[HSE] TiAu4 (I4/m), -2% biaxial strain in the (001) plane: calculated band gap = 0.00 eV
[MS0] Ti2W2CoAl7 (Imm2, no. 44): calculated band gap = 0.00 eV